Computed values

At the r2SCAN+D3(BJ) level, C4H8N2O2Te (space group P-1) (remark: doubtful) shows a mean electron mass of 3.06 m_e. According to HSE06, Na3AlF6 (space group I4/mmm) (at 15 GPa) has a mean electron mass of 0.60 m_e. According to MGGAC, CaI2 (space group Pnma) has a mean electron mass of 0.76 m_e. According to LDA, beryllium copper aluminum telluride (Be2CuAlTe4) (space group #121) has a mean electron mass of 0.38 m_e. At the optB88-vdW level, CsRbBr2I4 (space group #166) shows a mean electron mass of 0.77 m_e. At the r2SCAN+rVV10 level, Ba2CuO2F (space group R-3m) shows a mean electron mass of 1.10 m_e. At the PBEsol level, lithium magnesium tin telluride (Li2MgSnTe4) (space group #82) (remark: doubtful) shows a mean electron mass of 0.56 m_e. At the r2SCAN level, Li4Pb2S5O (space group Cm) (on the lattice of Li4Ge2S5O) shows a mean electron mass of 0.35 m_e. According to LDA, CsHgN3O6 (space group R3) has a mean electron mass of 0.42 m_e. According to vdW-DF-cx, C9H5N (space group #2) (biaxial ε∥ = +1.5%, (001) plane) has a mean electron mass of 2.25 m_e. According to GLLB-SC, CSe2 (carbon diselenide) (space group #136) has a mean electron mass of 1.14 m_e. At the r2SCAN level, gurimite (barium orthovanadate) (biaxial ε∥ = +1%, (0001) plane) shows a mean electron mass of 2.15 m_e. According to SCAN, HfSSe (space group #186) has a mean electron mass of 0.56 m_e. At the mBJ level, Mg6SSeTe4 (space group #156) (shear strain of +3.38% between the [0001] and [11-20] directions) shows a mean electron mass of 0.34 m_e. At the vdW-DF2 level, tellurite (tellurium dioxide) shows a mean electron mass of 0.55 m_e. According to r2SCAN, Ga3AlBAs5 (space group #160) (remark: doubtful: the gap is so narrow that the bands may be inverted) has a mean electron mass of 0.09 m_e. According to r2SCAN, RbSeO2F (space group #11) (biaxial ε∥ = -0.8%, (001) plane) (remark: doubtful) has a mean electron mass of 1.11 m_e. At the PBEsol level, lead magnesium sulfide (PbMgS2) (space group #156) (pressurized to 2 GPa) shows a mean electron mass of 0.47 m_e. At the rVV10 level, C5H5BrIN (space group #11) shows a mean electron mass of 2.34 m_e. According to rev-vdW-DF2, GaBr2I (space group #12) (pressurized to 6 GPa) (remark: doubtful) has a mean electron mass of 0.67 m_e. At the rVV10 level, C20H8S2 (space group P21/c) (at 4 GPa) shows a mean electron mass of 2.73 m_e. At the LDA level, Mg5BeSSe5 (space group #146) shows a mean electron mass of 0.19 m_e. According to LDA, C12H16Cl4N2O6Pt (space group #2) has a mean electron mass of 1.67 m_e. At the PBEsol level, SnC (tin carbide) (space group #186) ([11-20] axis strained by +1.6%, remaining dimensions unchanged) shows a mean electron mass of 0.08 m_e.